Calculated properties

When a pair made of a Li atom occupying a Ga lattice site and a Ca atom occupying a Ga lattice site in gallium nitride (charge -2, spin 1/2, about Cs symmetry, nucleus: Li with 4 N at 1.99 to 2.07 Å, part of the defect, 2.07 Å from the atom with the most spin) is calculated with PBEsol on HSE06 geometries, the isotropic ⁷Li hyperfine coupling a is -3.56 MHz, the axial ⁷Li hyperfine coupling b (A∥ = a + 2b) is 1.74 MHz, the quadrupole coupling eQVzz/h of ⁷Li is -0.14 MHz and the net spin on the atom (in its Voronoi cell) is 0.004 electrons.